{"compound": "Si-terminated PtSi(011) bearing a CHC adlayer (axes b < a < c)", "system": "slab area 1.58 × 10⁻¹⁴ cm² per cell", "method": "optB88-vdW//rev-vdW-DF2", "remark": "not checked against measurements", "E_form per adsorbate (mean, 0.6 nm⁻², reference states CH4(g), H2(g)) [eV]": 3.41, "E_form per adsorbate (mean, 2.5 nm⁻², reference states CH4(g), H2(g)) [eV]": 3.41, "E_form per adsorbate (mean, 5.1 nm⁻², reference states CH4(g), H2(g)) [eV]": 3.40, "E_form per adsorbate (mean, 6.3 nm⁻², reference states CH4(g), H2(g)) [eV]": 3.59}
{"compound": "NH2-covered Mo(111)", "system": "slab area 1.2 × 10⁻¹⁴ cm² per cell", "method": "optB88-vdW//rev-vdW-DF2", "E_form per adsorbate (mean, 0.8 nm⁻², reference states NH3(g), H2(g)) [eV]": -1.25, "E_form per adsorbate (mean, 3.3 nm⁻², reference states NH3(g), H2(g)) [eV]": -1.24, "E_form per adsorbate (mean, 5.8 nm⁻², reference states NH3(g), H2(g)) [eV]": -1.22, "E_form per adsorbate (mean, 7.5 nm⁻², reference states NH3(g), H2(g)) [eV]": -1.17, "E_form per adsorbate (mean, 9.2 nm⁻², reference states NH3(g), H2(g)) [eV]": -1.07, "E_form per adsorbate (mean, 11.6 nm⁻², reference states NH3(g), H2(g)) [eV]": -0.87}
{"compound": "CHC-covered Ru(10-11)", "system": "slab area 0.93 × 10⁻¹⁴ cm² per cell", "method": "optB88-vdW//rev-vdW-DF2", "E_form per adsorbate (mean, 1.1 nm⁻², reference states CH4(g), H2(g)) [eV]": 1.66, "E_form per adsorbate (mean, 2.2 nm⁻², reference states CH4(g), H2(g)) [eV]": 1.63, "E_form per adsorbate (mean, 3.2 nm⁻², reference states CH4(g), H2(g)) [eV]": 1.65, "E_form per adsorbate (mean, 4.3 nm⁻², reference states CH4(g), H2(g)) [eV]": 1.77, "E_form per adsorbate (mean, 5.4 nm⁻², reference states CH4(g), H2(g)) [eV]": 1.88, "E_form per adsorbate (mean, 6.5 nm⁻², reference states CH4(g), H2(g)) [eV]": 2.00}
{"compound": "F-covered TaSi2(10-12) surface with Si termination (atomic F adlayer)", "system": "slab area 1.53 × 10⁻¹⁴ cm² per cell", "method": "r2SCAN+rVV10//rev-vdW-DF2", "remark": "not checked against measurements; the surface itself rearranges; lies above a mixture of thinner and denser layers in rev-vdW-DF2", "average formation energy per adsorbate at a coverage of 7.9 nm⁻², relative to gas-phase F2 [eV]": -4.13}
{"compound": "adsorbed Cl atoms on the Ni-terminated δ-Ni2Si(100) facet (b < a < c setting)", "system": "slab area 1.05 × 10⁻¹⁴ cm² per cell", "method": "rev-vdW-DF2", "remark": "not checked against measurements; the surface itself rearranges; at best metastable in rev-vdW-DF2", "average formation energy per adsorbate at a coverage of 11.5 nm⁻², relative to gas-phase Cl2 [eV]": -1.33, "average formation energy per adsorbate at a coverage of 12.4 nm⁻², relative to gas-phase Cl2 [eV]": -1.15}
{"compound": "an adlayer of Cp on Ni/Si-terminated NiSi(111)", "system": "1.54 nm² cell", "method": "r2SCAN+rVV10//rev-vdW-DF2", "remark": "not checked against measurements", "E_form per adsorbate (mean, 0.6 nm⁻², reference states CH4(g), H2(g)) [eV]": 4.70, "E_form per adsorbate (mean, 1.3 nm⁻², reference states CH4(g), H2(g)) [eV]": 4.75, "E_form per adsorbate (mean, 1.9 nm⁻², reference states CH4(g), H2(g)) [eV]": 4.80, "E_form per adsorbate (mean, 2.6 nm⁻², reference states CH4(g), H2(g)) [eV]": 4.84}
{"compound": "an adlayer of atomic H on Si-terminated C49-TiSi2(021) (axes a < c < b)", "system": "1.36 nm² cell", "method": "r2SCAN+rVV10//rev-vdW-DF2", "remark": "not checked against measurements", "average formation energy per adsorbate at a coverage of 18.4 nm⁻², relative to gas-phase H2 [eV]": -0.22}
{"compound": "SiCl-covered Ni(111)", "system": "slab area 0.85 × 10⁻¹⁴ cm² per cell", "method": "optB88-vdW//rev-vdW-DF2", "remark": "not checked against measurements; a forced packing, past saturation; lies above a mixture of thinner and denser layers in rev-vdW-DF2", "average formation energy per adsorbate at a coverage of 11.8 nm⁻², relative to gas-phase SiH4, HCl and H2 [eV]": -1.23}
{"compound": "SiH(ads) layer on ScSi(010) (Sc/Si-term., c < a < b)", "system": "slab area 1.16 × 10⁻¹⁴ cm² per cell", "method": "RPBE//rev-vdW-DF2", "remark": "not checked against measurements; the program warned about an electronic state", "E_form per adsorbate (mean, 12.0 nm⁻², reference states SiH4(g), H2(g)) [eV]": 0.18, "E_form per adsorbate (mean, 13.8 nm⁻², reference states SiH4(g), H2(g)) [eV]": 0.29}
{"compound": "an adlayer of MoCp on Mo/N-terminated β-Mo2N(001)", "system": "1.62 nm² cell", "method": "RPBE//rev-vdW-DF2", "remark": "not checked against measurements; lies above a mixture of thinner and denser layers in rev-vdW-DF2", "mean reaction energy per adsorbate for forming the adlayer from Mo(s), CH4(g) and H2(g), at 1.2 nm⁻² [eV]": 6.57, "mean reaction energy per adsorbate for forming the adlayer from Mo(s), CH4(g) and H2(g), at 2.5 nm⁻² [eV]": 6.57}
{"compound": "ε-TaN(10-11) slab with a layer of I adatoms on its N-terminated surface", "system": "slab area 1.12 × 10⁻¹⁴ cm² per cell", "method": "rev-vdW-DF2", "remark": "not checked against measurements", "average formation energy per adsorbate at a coverage of 0.9 nm⁻², relative to gas-phase I2 [eV]": -2.68, "average formation energy per adsorbate at a coverage of 1.8 nm⁻², relative to gas-phase I2 [eV]": -2.71, "average formation energy per adsorbate at a coverage of 2.7 nm⁻², relative to gas-phase I2 [eV]": -2.71, "average formation energy per adsorbate at a coverage of 3.6 nm⁻², relative to gas-phase I2 [eV]": -2.72, "average formation energy per adsorbate at a coverage of 4.5 nm⁻², relative to gas-phase I2 [eV]": -2.41, "average formation energy per adsorbate at a coverage of 5.4 nm⁻², relative to gas-phase I2 [eV]": -2.20}
{"compound": "θ-CuAl2(001) slab with Al termination and a CN adsorbate layer", "system": "slab area 1.46 × 10⁻¹⁴ cm² per cell", "method": "r2SCAN+rVV10//rev-vdW-DF2", "remark": "not checked against measurements; the surface itself rearranges; may be far too high, as forms that rebuild the surface were set aside", "average formation energy per adsorbate at a coverage of 9.6 nm⁻², relative to gas-phase CH4, NH3 and H2 [eV]": 2.77}
{"compound": "adlayer of acac on Ru/Si-terminated CsCl-type RuSi(110)", "system": "1.7 nm² cell, acac: acetylacetonate", "method": "rev-vdW-DF2", "remark": "not checked against measurements", "average formation energy per adsorbate at a coverage of 0.6 nm⁻², relative to gas-phase CH4, H2O and H2 [eV]": 4.50, "average formation energy per adsorbate at a coverage of 1.2 nm⁻², relative to gas-phase CH4, H2O and H2 [eV]": 4.45, "average formation energy per adsorbate at a coverage of 1.8 nm⁻², relative to gas-phase CH4, H2O and H2 [eV]": 4.47, "average formation energy per adsorbate at a coverage of 2.4 nm⁻², relative to gas-phase CH4, H2O and H2 [eV]": 4.52, "average formation energy per adsorbate at a coverage of 2.9 nm⁻², relative to gas-phase CH4, H2O and H2 [eV]": 4.61, "average formation energy per adsorbate at a coverage of 3.5 nm⁻², relative to gas-phase CH4, H2O and H2 [eV]": 4.88}
{"compound": "O/RhSi(011) with Si termination (MnP-type, b < a < c setting)", "system": "slab area 1.58 × 10⁻¹⁴ cm² per cell", "method": "RPBE//rev-vdW-DF2", "remark": "not checked against measurements; the surface itself rearranges; may be far too high, as forms that rebuild the surface were set aside", "average formation energy per adsorbate at a coverage of 8.8 nm⁻², relative to gas-phase O2 [eV]": -2.20, "average formation energy per adsorbate at a coverage of 10.1 nm⁻², relative to gas-phase O2 [eV]": -2.14, "average formation energy per adsorbate at a coverage of 13.9 nm⁻², relative to gas-phase O2 [eV]": -2.03}
{"compound": "CH3O-covered Co(0001)", "system": "slab area 0.85 × 10⁻¹⁴ cm² per cell", "method": "optB88-vdW//rev-vdW-DF2", "remark": "not checked against measurements", "average formation energy per adsorbate at a coverage of 8.2 nm⁻², relative to gas-phase CH4, H2O and H2 [eV]": 0.51, "average formation energy per adsorbate at a coverage of 9.4 nm⁻², relative to gas-phase CH4, H2O and H2 [eV]": 0.65, "average formation energy per adsorbate at a coverage of 10.6 nm⁻², relative to gas-phase CH4, H2O and H2 [eV]": 0.85}
{"compound": "SiH-covered Si-terminated Mo5Si3(110)", "system": "slab area 1.01 × 10⁻¹⁴ cm² per cell", "method": "rev-vdW-DF2", "remark": "not checked against measurements; at best metastable in rev-vdW-DF2; lies above a mixture of thinner and denser layers in rev-vdW-DF2", "E_form per adsorbate (mean, 14.9 nm⁻², reference states SiH4(g), H2(g)) [eV]": 0.07}